MgCo2BiO6 (space group R3), neutral Bi vacancy, 40-atom cell, from the pure elements by DFT-PBEsol (remark: doubtful) => ΔE_f 3.7 eV
ordered Hf0.25Ti0.75Zn (space group P4/mmm), neutral hafnium monovacancy (VHf), relative to the pure elements, supercell of 32 atoms by DFT-r2SCAN => ΔE_f 1.9 eV
BaGa6Ni4 (space group P-6m2), neutral gallium monovacancy (VGa) (12-fold site), relative to the pure elements, supercell of 33 atoms by MACE-MPA-0 (machine-learned potential) => ΔE_f 1.3 eV
GeLa2Zn (space group Fm-3m), neutral hydrogen interstitial (H_i), relative to the pure elements, supercell of 32 atoms by vdW-DF2 (remark: doubtful: it includes the strain energy of another functional's geometry) => ΔE_f 0.2 eV
Na3Ca3InP4 (space group P63mc), neutral Ca vacancy, 44-atom cell, from the pure elements by DFT-HSE06 (remark: doubtful: it includes the strain energy of another functional's geometry) => ΔE_f 4.7 eV
In6P2As3Sb (space group P1), neutral As-on-In antisite (site 6 of 6), 24-atom cell, from the pure elements by r2SCAN+D3(BJ) => ΔE_f 2.0 eV
RuPtZnAl (space group F-43m), neutral Al-on-Ru antisite, 32-atom cell, from the pure elements by DFT-r2SCAN => ΔE_f 0.5 eV
Co2MnSn (space group P4/mmm), neutral tin-on-manganese antisite defect (SnMn), relative to the pure elements, supercell of 32 atoms by r2SCAN+rVV10 => ΔE_f 0.8 eV
HfSe8TaZr2 (space group P2/m), neutral hafnium-on-zirconium antisite defect (HfZr) (site 2 of 2), relative to the pure elements, supercell of 24 atoms by PET-MAD-S 1.6 (machine-learned potential) (remark: doubtful: it includes the strain energy of another functional's geometry) => ΔE_f 0.1 eV
ordered Mg0.5Cd0.5O (space group Pmmn), neutral cadmium-on-magnesium antisite defect (CdMg), relative to the pure elements, supercell of 32 atoms by DFT-HSE06 => ΔE_f 3.6 eV
Mg6Sr2Zn3 (space group P31m), neutral strontium monovacancy (VSr), relative to the pure elements, supercell of 33 atoms by DFT-PBEsol => ΔE_f 2.6 eV
As2CoZr6 (space group P31m), neutral zirconium self-interstitial (Zr_i), relative to the pure elements, supercell of 27 atoms by DFT-r2SCAN => ΔE_f 5.2 eV
ordered Ga0.8Al0.2Sb (space group I-4), neutral antimony monovacancy (VSb) (next to 4 Ga), relative to the pure elements, supercell of 30 atoms by SCAN (remark: doubtful: it includes the strain energy of another functional's geometry) => ΔE_f 3.2 eV
Ga3La (space group P63/mmc), neutral lanthanum monovacancy (VLa), 24-atom host supercell, Ga-rich regime by SCAN (remark: doubtful: it includes the strain energy of another functional's geometry) => ΔE_f 1.8 eV
Co6ZrSi4 (space group P-6m2), neutral Si vacancy (9-fold site), 33-atom cell, from the pure elements by DFT-r2SCAN => ΔE_f 4.3 eV
Ge2Sb4SeTe7 (space group Pm), neutral tellurium monovacancy (VTe) (site 6 of 7), relative to the pure elements, supercell of 28 atoms by DFT-HSE06 (remark: doubtful: it includes the strain energy of another functional's geometry) => ΔE_f 1.5 eV
Al8Fe4Sc (space group I4/mmm), neutral aluminum monovacancy (VAl) (14-fold site), relative to the pure elements, supercell of 26 atoms by SCAN+rVV10 (remark: doubtful: it includes the strain energy of another functional's geometry) => ΔE_f 2.6 eV
Ag3Ba2Bi4Y (space group P-4m2), neutral hydrogen interstitial (H_i), relative to the pure elements, supercell of 30 atoms by BLYP (remark: doubtful: it includes the strain energy of another functional's geometry) => ΔE_f -0.5 eV
BeSe2Zn (space group Pmc21), neutral zinc-on-beryllium antisite defect (ZnBe), relative to the pure elements, supercell of 32 atoms by DFT-r2SCAN => ΔE_f 0.2 eV
ordered Cd0.5Zn0.5O (space group P-4m2), neutral cadmium-on-zinc antisite defect (CdZn), relative to the pure elements, supercell of 32 atoms by DFT-HSE06 (remark: doubtful: it includes the strain energy of another functional's geometry) => ΔE_f 1.2 eV
Ba6SSe3Te2 (space group C2/m), neutral barium monovacancy (VBa) (next to 2 S, 3 Se and 1 Te), relative to the pure elements, supercell of 36 atoms by DFT-r2SCAN => ΔE_f 7.1 eV
V15Ru (space group Pm-3m), neutral V vacancy (site 4 of 4), 32-atom cell, Ru-rich by r2SCAN+SOC => ΔE_f 2.7 eV
Ga2N3Ti5 (space group R-3m), neutral titanium monovacancy (VTi) (site 3 of 3), relative to the pure elements, supercell of 40 atoms by PET-OMAD-S (machine-learned potential) => ΔE_f 3.3 eV
BaSbAsO6 (space group P312), neutral O vacancy, 27-atom cell, from the pure elements by DFT (LDA) (remark: doubtful: it includes the strain energy of another functional's geometry) => ΔE_f 3.4 eV
Mn4ZnGaC2 (space group P-6m2), neutral Ga vacancy, 32-atom cell, from the pure elements by DFT-HSE06 (remark: doubtful: it includes the strain energy of another functional's geometry) => ΔE_f 1.7 eV
CuGa2Hf6 (space group P-62m), neutral gallium-on-hafnium antisite defect (GaHf) (14-fold site), relative to the pure elements, supercell of 27 atoms by MACE-MPA-0 (machine-learned potential) => ΔE_f -0.3 eV
MnRh2Ti3 (space group P4/mmm), neutral titanium-on-manganese antisite defect (TiMn), relative to the pure elements, supercell of 24 atoms by DFT-PBEsol => ΔE_f 1.2 eV
Cu3Pt4Sn (space group I4/mmm), neutral copper monovacancy (VCu) (next to 4 Cu and 8 Pt), relative to the pure elements, supercell of 32 atoms by DFT-HSE06 (remark: doubtful: it includes the strain energy of another functional's geometry) => ΔE_f 1.6 eV
Ca3Ag4Al7 (space group P-1), neutral Ca vacancy (17-fold site), 28-atom cell, from the pure elements by r2SCAN+D3(BJ) => ΔE_f 2.8 eV
Al3Ga2N2P3 (space group P1), neutral gallium-on-aluminum antisite defect (GaAl) (site 2 of 3), relative to the pure elements, supercell of 30 atoms by DFT-r2SCAN => ΔE_f 0.8 eV
AsSc5Te5 (space group C2/m), neutral tellurium monovacancy (VTe) (site 3 of 3), relative to the pure elements, supercell of 33 atoms by DFT-PBEsol => ΔE_f 3.4 eV
GeSi11 (space group P31m), neutral silicon monovacancy (VSi) (site 5 of 5), 36-atom host supercell, Si-rich regime by LAK (remark: doubtful: it includes the strain energy of another functional's geometry) => ΔE_f 4.0 eV